Calculated properties

| formula | space group | case | theory | remark | result |
|---|---|---|---|---|---|
| KLiMgO2 | C2/m | Be replacing Li, 1/6 substitution | SOGGA | - | computed largest energy gap near the Fermi level 2.854 eV; computed HOMO-LUMO energy gap ΔEHL 0.000 eV |
| YGa3Al2 | P-3m1 | (11-20) surface, slab thickness = 4.5 Å | r2SCAN | - | specific surface energy 0.95 J m⁻² |
| DyNiSb2 | P4/nmm | Mn replacing Ni, dopant: Mn, 25% | PBEsol | - | a 4.299 Å; unit-cell parameter c 9.365 Å; mean dopant-site bond length (CN = 4) 2.571 Å; relative change in volume per atom 1.280 % |
| PbAl2TiO6 | C2/c | (001) surface, 8.3 Å film | r2SCAN | - | EA 3.56 eV |
| Rb2AgNbS4 | - | (010) film, thickness ~14 Å, Te replacing the outermost S atoms | HISS+SOC | - | computed direct gap Eg,dir 2.147 eV |
| Ge3Sb2Se2Te4 | Cm | neutral antisite Se on the Ge sublattice (site 2 of 3), 33-atom cell, chemical potentials of the pure elements | SG4 | doubtful: it includes the strain energy of another functional's geometry | E_form 1.00 eV |
| CdZn2Te3 | Cmc21 | - | PBEsol | - | CBM effective mass 0.08 m₀ |
| Ba3AlN3 | P63/m | (11-20) surface, slab thickness = 8.0 Å | r2SCAN | - | WF 2.27 eV |
| Ba2ZnAl2 | C2/m | Hg replacing Zn, 1/7 substitution | HSE06 | - | substitutional energy -0.37 eV |
| 2H-tungsten ditelluride | P63/mmc | Sn replacing Te, 1/16 substitution | PBEsol | doubtful: it includes the strain energy of another functional's geometry | substitutional energy 2.20 eV |
| Ba3Rh | Cmcm | - | r2SCAN | - | E_f -0.16 eV atom⁻¹ |
| Rb2GeF6 (rubidium hexafluorogermanate) | P63mc | neutral Ge-site vacancy, 36-atom simulation cell | r2SCAN | doubtful: the cell, or its vacuum, may be too small for this result | total magnetization of the cell 4 μB; maximum local spin moment 0.770 μB |
| Ti2TaGe2 | P4/mbm | - | WC | - | electronic density of states near the Fermi level (within about 0.4 eV) 0.507 states/eV per atom |
| MgY2ScC | P4/mmm | neutral Y-site vacancy, 30-atom simulation cell | r2SCAN | - | electronic density of states near the Fermi level (within about 0.4 eV) 0.861 states/eV per atom |
| Ba2O | P4/nmm | - | MS-PBEl | - | computed energy gap 0.00 eV |
| PbBiO2F | P21/m | - | HSE06 | - | average volume per atom 18.4 Å³/atom |